DFT results

According to r2SCAN+rVV10 with HSE06 band edges, CF on BiOI has a CBM of CF relative to BiOI of 0.611 eV.
According to r2SCAN+rVV10, P63/mmc Lu(10-10) on F-43m ZnS(100) (remark: this method failed a lab check: work of separation) has a work of separation of 2.82 J m⁻².
At the r2SCAN+rVV10 level, a Bi12SiO20(110)/Si(111) stack shows a shortest interfacial contact distance of 1.62 Å.
According to r2SCAN+rVV10, the Ni(111)–Hf-terminated SrHfO3(010) interface has an interlayer distance at the interface of 2.04 Å.
According to r2SCAN+rVV10, the Ag(001)–quartz-structured GeO2(0001) interface (remark: this method failed a lab check: a work of adhesion's change between two substrates) has a work of separation of 0.440 J m⁻², a W_adh (upper limit 2 × metal surface energy) of 0.444 J m⁻² and an equilibrium contact angle of 131 degrees.
According to r2SCAN+rVV10, the Ru(0001)–tetragonal zirconia-structured ZrO2(101) interface has an interlayer distance at the interface of 1.60 Å.
At the r2SCAN+rVV10 level, an Y2Ti2O7(110)/Ca2Nb2O7(110) stack shows a work of separation of 2.84 J m⁻², a shortest interfacial contact distance of 1.92 Å and an interface dipole potential step ΔV of -0.414 eV.
At the r2SCAN+rVV10 level, a TiSi(001)/KBr(110) stack shows a shortest interfacial contact distance of 2.66 Å and an interface dipole potential step ΔV of 1.64 eV.
At the r2SCAN+rVV10 level, a FePt(100)/YNiBi(110) stack shows a shortest interfacial contact distance of 2.55 Å and an interface dipole potential step ΔV of 1.25 eV.
At the r²SCAN level, orthorhombic Rh2Ir (Cmcm) shows a magnetic moment of 0.00 μB/atom.
At the r2SCAN+rVV10 with HSE06 band edges level, the Rh(001)–ZnTiO3(10−14) interface shows a Schottky barrier height for electrons of 1.90 eV.
According to r2SCAN+rVV10, Pca21 ZrO2(110) on F-43m SiC(110) has a work of separation of 2.56 J m⁻², a shortest interfacial contact distance of 1.68 Å and an interface dipole potential step ΔV of -1.80 eV.
At the r2SCAN+rVV10 with HSE06 band edges level, R-3m CuGaO2(01-12) on F-43m AgI(110) shows a VBM of CuGaO2 relative to AgI of -0.164 eV and a CBM of CuGaO2 relative to AgI of 0.000541 eV.
At the r2SCAN+rVV10 level, a BaS(100)/InAs(110) stack shows a work of separation of 0.367 J m⁻², a shortest interfacial contact distance of 2.66 Å and an interface dipole potential step ΔV of -1.15 eV.
According to r2SCAN+rVV10, an In(001)/TaSb2(20-1) stack has a work of separation of 1.13 J m⁻², a shortest interfacial contact distance of 2.92 Å and a ΔΦ (In relative to TaSb2) of -0.872 eV.
According to r2SCAN+rVV10, a Cu(110)/YNiBi(110) stack has a shortest interfacial contact distance of 2.47 Å and an interface dipole potential step ΔV of 0.662 eV.